DFT (r2SCAN) predicts that Ba2La2ZnW2O12 [R-3] has a basal-plane hole effective mass of 3.7 m_0 and a c-axis hole effective mass of 34 m_0.
r2SCAN+rVV10 gives CsCmS2 [R-3m] a basal-plane hole effective mass of 0.76 m_0 and a c-axis hole effective mass of 15 m_0.
r2SCAN+rVV10 gives K3MoO(SH)S3 [Pmn21] a m_h* along a of 3.6 m_0, a c-axis hole effective mass of 5.8 m_0 and an effective mass of holes in the b direction of 15 m_0.
r2SCAN+rVV10 predicts that CaInP [Pnma] has a c-axis hole effective mass of 0.11 m_0, a m_h* along a of 0.33 m_0 and an effective mass of holes in the b direction of 1.3 m_0.
DFT (r2SCAN) predicts that YBe3As3 [R-3] has a basal-plane hole effective mass of 0.24 m_0 and a c-axis hole effective mass of 0.45 m_0.
DFT (r2SCAN) gives Cs3Rh2O4 [Cmcm] a c-axis hole effective mass of 1.6 m_0, an effective mass of holes in the b direction of 12 m_0 and a m_h* along a of 19 m_0.
DFT (r2SCAN) gives CsNbV2O8 [P21/m] an effective mass of holes in the b direction of 7.5 m_0, a m*_h (12° off [10−1]) of 17 m_0 and a m*_h (22° off [101]) of 28 m_0.
r2SCAN+rVV10 gives C2H12B2N2 [P21/c] a valence-band hole effective mass at an angle of 11° to a of 2.4 m_0, an effective mass of holes in the b direction of 3.2 m_0 and a hole effective mass at 11° from the c* axis of 3.5 m_0.
r2SCAN+U predicts that Bi3MoO7 [C2] has an effective mass of holes in the b direction of 2.8 m_0, a m*_h (12° off [10−1]) of 4.6 m_0 and a m*_h (11° off [101]) of 6.7 m_0.
r2SCAN+rVV10 predicts that Ba3Ga2As4 [C2/c] has a hole effective mass at 12° from the c* axis of 0.17 m_0, an effective mass of holes in the b direction of 1.2 m_0 and a valence-band hole effective mass at an angle of 12° to a of 1.9 m_0.
r2SCAN+rVV10 predicts that C14H14N2O5 [P-1] has a valence-band hole effective mass at an angle of 6° to a of 2.2 m_0 and a hole effective mass at 6° from the b axis of 14 m_0.
r2SCAN+U+rVV10 predicts that CsTiBr3 [C2/m] has a m_h* along a of 6.3 m_0 and an effective mass of holes in the b direction of 19 m_0.
r2SCAN+U predicts that Ca3Fe2Ga2O10 [Pc] has an effective mass of holes in the b direction of 0.92 m_0, a m_h* along a of 1.1 m_0 and a hole effective mass perpendicular to the ab plane of 3.0 m_0.
DFT (r2SCAN) gives SrB2S4 [P21/c] a hole mass 5° off the c-axis of 0.65 m_0, an effective mass of holes at 5° to the bc-plane normal of 5.6 m_0 and an effective mass of holes in the b direction of 9.7 m_0.
DFT (r2SCAN) gives TlV(SeO4)2 [C2/m] an effective mass of holes in the b direction of 5.8 m_0.
DFT (r2SCAN) gives arsenopyrite-type FeSbS an effective mass of holes in the b direction of 1.7 m_0, a valence-band hole effective mass at an angle of 16° to a of 1.7 m_0 and a hole effective mass at 16° from the c* axis of 2.9 m_0.
DFT (r2SCAN) predicts that vlasovite (Na2ZrSi4O11) [C2/c] has a hole mass 7° off the c-axis of 4.2 m_0, an effective mass of holes in the b direction of 4.3 m_0 and an effective mass of holes at 7° to the bc-plane normal of 16 m_0.
DFT (r2SCAN) gives Na2NbPN4 [I-4] a basal-plane hole effective mass of 2.2 m_0 and a c-axis hole effective mass of 2.0 m_0.
r2SCAN+U+rVV10 gives Ce2NiF10·8H2O [P21/c] an effective mass of holes in the b direction of 12 m_0 and a c-axis hole effective mass of 14 m_0.
r2SCAN+U gives MgMnUO6 [P42nm] a basal-plane hole effective mass of 4.1 m_0 and a c-axis hole effective mass of 1.3 m_0.
r2SCAN+U predicts that K2CrCl5·H2O [Pnma] has a m_h* along a of 4.5 m_0, a c-axis hole effective mass of 4.5 m_0 and an effective mass of holes in the b direction of 42 m_0.
DFT (r2SCAN) predicts that Bi6MgO4(PO4)4 [P-1] has a m*_h (9° off [111]) of 3.9 m_0, a hole effective mass at 15° from the b axis of 5.2 m_0 and a m*_h (18° off [10−1]) of 7.1 m_0.
r2SCAN+U predicts that MnAl2TiO6 [R3] has a basal-plane hole effective mass of 5.5 m_0.
r2SCAN+rVV10 predicts that KAg2BiCl6 [R3] has a basal-plane hole effective mass of 1.9 m_0 and a c-axis hole effective mass of 1.4 m_0.